DFT results

Q: What does HSE give for a neutral Ba vacancy (VBa) in Ba2SrAg6 (space group P-31m) (27-atom cell, from the pure elements) (remark: doubtful: it includes the strain energy of another functional's geometry)?
A: The E_form is 2.49 eV.

Q: What does r²SCAN give for a neutral Al vacancy (VAl) in ZrRuIrAl (space group F-43m) (32-atom cell, from the pure elements)?
A: The E_form is 4.79 eV.

Q: What does r²SCAN give for a neutral Ga vacancy (VGa) (4-fold site) in In2Ga4N5As (space group P3) (36-atom cell, from the pure elements)?
A: The E_form is 7.42 eV.

Q: What does LAK give for a neutral Cu vacancy (VCu) in AuCu4In (space group F-43m) (24-atom cell, from the pure elements) (remark: doubtful: it includes the strain energy of another functional's geometry)?
A: The E_form is 0.31 eV.

Task: estimate the optB88-vdW result for neutral Sr on the Mg site (SrMg) in SrMg2Ag2Sn2 (space group R-3m) (28-atom cell, from the pure elements) (remark: doubtful: it includes the strain energy of another functional's geometry).
Answer: E_form 0.59 eV

Task: estimate the vdW-DF-C09 result for a neutral S vacancy (site 2 of 3) in Ti3InS6 (space group P-3m1) (30-atom cell, from the pure elements) (remark: doubtful: it includes the strain energy of another functional's geometry).
Answer: E_form 2.98 eV

Q: What does MS1 give for neutral Sb on the Pt site (SbPt) in Ca2Pt3Sb (space group R-3m) (24-atom cell, from the pure elements) (remark: doubtful: it includes the strain energy of another functional's geometry)?
A: The E_form is 1.16 eV.

Task: estimate the r²SCAN result for a neutral In-on-Al antisite (site 3 of 3) in In2Al3As5 (space group Cm) (30-atom cell, from the pure elements).
Answer: E_form 0.52 eV

Q: What does PET-OMAD-S (machine-learned potential) give for neutral Pd on the Zn site (PdZn) in Sc4Ir2PdZn (space group R-3m) (32-atom cell, from the pure elements)?
A: The E_form is -0.91 eV.

Q: What does r2SCAN+D3(BJ) give for a neutral Te vacancy (VTe) in SrAg2Te2 (space group I4/mmm) (25-atom cell, from the pure elements) (remark: doubtful: it includes the strain energy of another functional's geometry)?
A: The E_form is 2.14 eV.

Q: What does PET-OMAD-S (machine-learned potential) give for a neutral C vacancy (site 2 of 6) in Cr3WMo2C6 (space group P3m1) (48-atom cell, from the pure elements)?
A: The E_form is 1.79 eV.

Q: What does GGA-PBEsol give for a neutral Cr-on-Mg antisite in Mg2CrMn3S8 (space group R-3m) (28-atom cell, from the pure elements)?
A: The E_form is 1.66 eV.

Task: estimate the r²SCAN result for neutral Ca on the Sb site (CaSb) in Ca2Sb2O7 (space group Fd-3m) (44-atom cell, from the pure elements).
Answer: E_form 2.46 eV

Q: What does r²SCAN give for a neutral Se vacancy (VSe) (next to 1 Pt and 2 Sn) in a sheet of SnPtS2Se2 (36-atom cell, from the pure elements)?
A: The E_form is 1.35 eV.

Task: estimate the vdW-DF-C09 result for a neutral Te vacancy (VTe) in SrLaAgS2Te (space group Cmcm) (36-atom cell, from the pure elements) (remark: doubtful: it includes the strain energy of another functional's geometry).
Answer: E_form 2.44 eV

Q: What does r²SCAN give for a neutral O vacancy (VO) (site 2 of 3) in monoclinic CoGeO3 (40-atom cell, from the pure elements)?
A: The E_form is 3.60 eV.

Q: What does r²SCAN give for a neutral Gd self-interstitial (Gd_{i}) in Gd2Cl3 (space group C2/m) (30-atom cell, Cl-rich)?
A: The E_form is 6.87 eV.

Q: What does GGA-PBEsol give for a neutral Ni-on-Ti antisite (site 2 of 2) in Ti3Ni4As4 (space group I-42m) (33-atom cell, from the pure elements)?
A: The E_form is 3.37 eV.

Q: What does OFR2 give for a neutral Al vacancy (VAl) (8-fold site) in Rh4CuAl3 (space group R-3m) (32-atom cell, from the pure elements) (remark: doubtful: it includes the strain energy of another functional's geometry)?
A: The E_form is 3.87 eV.

Task: estimate the PET-OMat-S (machine-learned potential) result for a neutral Te vacancy (next to 3 Hg and 1 Zn) in HgZnSeTe (space group Pm) (24-atom cell, from the pure elements).
Answer: E_form 1.18 eV

Task: estimate the PET-OMAD-S (machine-learned potential) result for neutral Pd on the Bi site (PdBi) in SrPd4Bi2 (space group I4/mcm) (28-atom cell, from the pure elements).
Answer: E_form 1.15 eV

Q: What does GGA-PBEsol give for a neutral H interstitial in FePO4 (space group P-1) (36-atom cell, from the pure elements)?
A: The E_form is -0.43 eV.

Q: What does r²SCAN give for a neutral Zn vacancy (site 5 of 5) in Hg2Zn5Se2Te5 (space group P1) (28-atom cell, from the pure elements)?
A: The E_form is 2.55 eV.

Q: What does rev-vdW-DF2 give for the neutral C interstitial (C_{i}) in Ca3MgPd8 (space group Cm) (36-atom cell, from the pure elements) (remark: doubtful: it includes the strain energy of another functional's geometry)?
A: The E_form is 2.23 eV.

Q: What does r²SCAN give for a neutral Ag interstitial in YAg6Al4 (space group P-6m2) (33-atom cell, from the pure elements)?
A: The E_form is 1.63 eV.

Task: estimate the r2SCAN+SOC result for a neutral Nb vacancy (VNb) in Ta2NbC3 (space group P-3m1) (48-atom cell, from the pure elements) (remark: doubtful).
Answer: E_form 4.27 eV

Q: What does GGA-PBEsol give for a neutral Li interstitial in Pb5CdS3Se3 (space group Pmm2) (24-atom cell, from the pure elements)?
A: The E_form is -0.29 eV.

Q: What does OFR2 give for neutral Zn on the As site (ZnAs) (5-fold site) in Ba2Pd4ZnAs3 (space group P-4m2) (30-atom cell, from the pure elements) (remark: doubtful: it includes the strain energy of another functional's geometry)?
A: The E_form is 0.78 eV.

Task: estimate the HSE result for a neutral Ba interstitial in BaPbSn2O6 (space group Pmm2) (40-atom cell, from the pure elements) (remark: doubtful: it includes the strain energy of another functional's geometry).
Answer: E_form 5.80 eV

Q: What does PET-MAD-S 1.6 (machine-learned potential) give for a neutral Te self-interstitial (Te_{i}) in CdHg2ZnTe4 (space group P1) (32-atom cell, from the pure elements)?
A: The E_form is 1.60 eV.

Q: What does r2SCAN+SOC give for a neutral Nb vacancy (site 5 of 6) in TaNb6MoC4 (space group P3m1) (48-atom cell, from the pure elements) (remark: doubtful: it includes the strain energy of another functional's geometry)?
A: The E_form is 4.90 eV.

Task: estimate the r²SCAN result for a neutral La vacancy (next to 1 P and 5 Se) in La5PSe4 (space group I4/mmm) (30-atom cell, from the pure elements).
Answer: E_form 2.69 eV